{"formula": "GaAs (F-43m) with 6.25% of the Ga atoms replaced by Hf (1.4×10²¹ cm⁻³)", "case": "periodic array of neutral dopants, at the undoped r2SCAN lattice, no spin-orbit coupling", "xc": "HSE06 on r2SCAN geometries", "remark": "not checked against measurements", "mean energy of the second-lowest majority-spin hafnium d level in the conduction band above the valence band maximum [eV]": 1.97, "second-lowest majority-spin Hf d conduction-band level bottom above the VBM [eV]": 1.97, "top of the second-lowest spin-majority Hf d sub-band lying in the conduction band relative to the valence band maximum [eV]": 1.97, "fractional occupancy of the second-lowest Hf d-derived level in the conduction band, majority spin [%]": 0.0, "Hf-projected weight of the second-lowest majority-spin Hf d level within the conduction band [%]": 65}